Calculated properties

formula, space group, theory, result
Mg2Rh3Ge, Cmmm, r²SCAN, electric field gradient Vzz at Ge -1.46 ×10²¹ V/m²; EFG asymmetry parameter η at the Ge site 0.08; Ge quadrupolar coupling magnitude 6.94 MHz; highest nuclear quadrupole resonance frequency of germanium 1.16 MHz
Ag3Cd2Cl8, C2/m, HSE06, magnitude of the largest Ag magnetic moment within atomic spheres 0.21 μB; magnitude of the largest Cl magnetic moment within atomic spheres 0.14 μB
KTiIO6, P312, r²SCAN, K 3p orbital occupancy per atom 6.0; occupied K 3p band center relative to the valence band maximum -10.14 eV; Ti 3d orbital occupancy per atom 1.9; occupied Ti 3d band center relative to the valence band maximum -2.57 eV; I 5p orbital occupancy per atom 1.4; occupied I 5p band center relative to the valence band maximum -5.62 eV
ZrTa2, Fd-3m, r²SCAN, Fermi-level density of states 1.88 per eV per atom
BaCeO2I, Cmcm, r²SCAN+U, E_hull 33 meV atom⁻¹; calculated density 5.49 g/cc
Cu2CrO4, Fd-3m, r²SCAN+U, volume per atom 10.0 Å3/atom
K2NaScO3, Cmme, r²SCAN, E_form -2.27 eV/atom
Li2MgHfSe4, P2/m, r²SCAN shifted to the HSE06 gap, "calculated optical absorption onset relative to Eg 0.08 eV; direct absorption edge (α = 10 μm⁻¹) 3.08 eV; α at 589 nm (direct transitions only) 3.0 per μm; ideal solar cell efficiency η (thickness L = 0.5 μm, direct absorption) 26.6 %"
BaPdIn, Pbcm, r²SCAN, 450 nm reflectance 45 %; 550 nm reflectance 60 %; 633 nm reflectance 63 %; 650 nm reflectance 63 %
Y2MgZn2, Cmmm, r²SCAN, shear elastic modulus 32.0 GPa; Young's modulus 80.5 GPa; transverse contraction ratio 0.26; calculated density 4.76 g/cc; bulk modulus 54.5 GPa; universal elastic anisotropy (AU) 0.75
SrPdIn6, P4/mmm, r²SCAN, imaginary part of the interband dielectric function at 0.5 eV 49; imaginary part of the interband dielectric function at 0.75 eV 36; imaginary part of the interband dielectric function at 1 eV 24; imaginary part of the interband dielectric function at 1.25 eV 24; imaginary part of the interband dielectric function at 1.5 eV 24; imaginary part of the interband dielectric function at 2 eV 24
LaPt3Ga5, Pnma, r²SCAN, "Ga 4s orbital occupancy per atom 1.1; gallium 4s band centre (filled states only, Fermi level at zero) -6.86 eV; Ga 4p orbital occupancy per atom 2.1; gallium 4p band centre (filled states only, Fermi level at zero) -3.99 eV"
La2YZnO, P4/mmm, r²SCAN, Fermi-level DOS projected onto La 5d orbitals (per eV per La atom) 0.99; Fermi-level DOS projected onto La 4f orbitals (per eV per La atom) 0.11; Fermi-level DOS projected onto Y 4d orbitals (per eV per Y atom) 0.83; Fermi-level DOS projected onto Zn 3d orbitals (per eV per Zn atom) 0.014; Fermi-level DOS projected onto O 2p orbitals (per eV per O atom) 0.035
MnTiWO6, P-31c, r²SCAN+U, calculated minimum vertical gap between the valence and conduction bands 2.48 eV; calculated electronic band gap Eg with SOC included 2.43 eV
Ni13Al4Sb2Si2O28, C2/m, r²SCAN+U, average Ni Bader charge 1.34 e; average Al Bader charge 2.57 e; average Sb Bader charge 3.00 e; average Si Bader charge 3.31 e; average O Bader charge -1.44 e
C13H11N, P2_1, r²SCAN+rVV10, electron effective mass along b 1.7 m₀; electron effective mass at 2° from the normal to the bc plane 2.6 m₀; electron effective mass me* at 2° from c 8.9 m₀